Computed values

According to DFT-r2SCAN, stannite CdCu2GeSe4 has a lattice thermal conductivity along the a axis at 300 K from the Boltzmann transport equation with r2SCAN of 4.32 W/m-K, a b-axis lattice thermal conductivity at 300 K from the Boltzmann transport equation with r2SCAN of 4.32 W/m-K, a c-axis phonon thermal conductivity κ_ph at T = 300 K (Boltzmann transport equation, r²SCAN meta-GGA) of 3.93 W/m-K, a κ-weighted median phonon MFP (r2SCAN, BTE, 300 K) of 143.3 nm, a κ_L (avg., isotopically pure, 300 K, r2SCAN-BTE) of 4.23 W/m-K and a r2SCAN BTE 4ph share of heat-carrying phonon scattering at T = 300 K of 17.9 %. According to DFT-r2SCAN, PtS (space group P4_2/m) has a lattice thermal conductivity along the a axis at 300 K from the Boltzmann transport equation with r2SCAN of 32.77 W/m-K, a b-axis lattice thermal conductivity at 300 K from the Boltzmann transport equation with r2SCAN of 32.77 W/m-K, a c-axis phonon thermal conductivity κ_ph at T = 300 K (Boltzmann transport equation, r²SCAN meta-GGA) of 30.02 W/m-K, a κ-weighted median phonon MFP (r2SCAN, BTE, 300 K) of 154.0 nm, a κ_L (avg., isotopically pure, 300 K, r2SCAN-BTE) of 34.43 W/m-K and a r2SCAN BTE 4ph share of heat-carrying phonon scattering at T = 300 K of 17.9 %. According to DFT-r2SCAN, AcHO (space group Pnma) has a lattice thermal conductivity along the a axis at 300 K from the Boltzmann transport equation with r2SCAN of 6.39 W/m-K, a b-axis lattice thermal conductivity at 300 K from the Boltzmann transport equation with r2SCAN of 9.95 W/m-K, a c-axis phonon thermal conductivity κ_ph at T = 300 K (Boltzmann transport equation, r²SCAN meta-GGA) of 9.03 W/m-K, a κ-weighted median phonon MFP (r2SCAN, BTE, 300 K) of 34.6 nm, a κ_L (avg., isotopically pure, 300 K, r2SCAN-BTE) of 8.46 W/m-K and a r2SCAN BTE 4ph share of heat-carrying phonon scattering at T = 300 K of 6.5 %. At the DFT-r2SCAN level, Ca2SrO3 (space group P-3m1) shows a lattice thermal conductivity along the a axis at 300 K from the Boltzmann transport equation with r2SCAN of 9.52 W/m-K, a b-axis lattice thermal conductivity at 300 K from the Boltzmann transport equation with r2SCAN of 9.52 W/m-K, a c-axis phonon thermal conductivity κ_ph at T = 300 K (Boltzmann transport equation, r²SCAN meta-GGA) of 8.27 W/m-K, a κ-weighted median phonon MFP (r2SCAN, BTE, 300 K) of 31.7 nm, a κ_L (avg., isotopically pure, 300 K, r2SCAN-BTE) of 9.19 W/m-K and a r2SCAN BTE 4ph share of heat-carrying phonon scattering at T = 300 K of 6.5 %. At the DFT-r2SCAN level, SnGe2Si (space group I-42d) shows a lattice thermal conductivity along the a axis at 300 K from the Boltzmann transport equation with r2SCAN of 30.38 W/m-K, a b-axis lattice thermal conductivity at 300 K from the Boltzmann transport equation with r2SCAN of 30.38 W/m-K, a c-axis phonon thermal conductivity κ_ph at T = 300 K (Boltzmann transport equation, r²SCAN meta-GGA) of 25.97 W/m-K, a κ-weighted median phonon MFP (r2SCAN, BTE, 300 K) of 404.7 nm, a κ_L (avg., isotopically pure, 300 K, r2SCAN-BTE) of 33.14 W/m-K and a r2SCAN BTE 4ph share of heat-carrying phonon scattering at T = 300 K of 9.1 %. At the r²SCAN+rVV10 level, SrSe3 (space group Pca21) shows a lattice thermal conductivity along the a axis at 300 K from the Boltzmann transport equation with r2SCAN of 0.58 W/m-K, a b-axis lattice thermal conductivity at 300 K from the Boltzmann transport equation with r2SCAN of 0.59 W/m-K, a c-axis phonon thermal conductivity κ_ph at T = 300 K (Boltzmann transport equation, r²SCAN meta-GGA) of 0.57 W/m-K, a κ-weighted median phonon MFP (r2SCAN, BTE, 300 K) of 14.6 nm, a κ_L (avg., isotopically pure, 300 K, r2SCAN-BTE) of 0.58 W/m-K and a r2SCAN BTE 4ph share of heat-carrying phonon scattering at T = 300 K of 7.6 %. According to r²SCAN+rVV10, Be2CuBS4 (space group Pnma) has a lattice thermal conductivity along the a axis at 300 K from the Boltzmann transport equation with r2SCAN of 3.64 W/m-K, a b-axis lattice thermal conductivity at 300 K from the Boltzmann transport equation with r2SCAN of 5.42 W/m-K, a c-axis phonon thermal conductivity κ_ph at T = 300 K (Boltzmann transport equation, r²SCAN meta-GGA) of 4.03 W/m-K, a κ-weighted median phonon MFP (r2SCAN, BTE, 300 K) of 39.7 nm, a κ_L (avg., isotopically pure, 300 K, r2SCAN-BTE) of 4.46 W/m-K and a r2SCAN BTE 4ph share of heat-carrying phonon scattering at T = 300 K of 9.4 %. At the DFT-r2SCAN level, BiLaO4 (space group C2/c) shows a lattice thermal conductivity along the a axis at 300 K from the Boltzmann transport equation with r2SCAN of 5.39 W/m-K, a b-axis lattice thermal conductivity at 300 K from the Boltzmann transport equation with r2SCAN of 3.71 W/m-K, a c-axis phonon thermal conductivity κ_ph at T = 300 K (Boltzmann transport equation, r²SCAN meta-GGA) of 4.76 W/m-K, a κ-weighted median phonon MFP (r2SCAN, BTE, 300 K) of 28.5 nm, a κ_L (avg., isotopically pure, 300 K, r2SCAN-BTE) of 4.36 W/m-K and a r2SCAN BTE 4ph share of heat-carrying phonon scattering at T = 300 K of 5.0 %.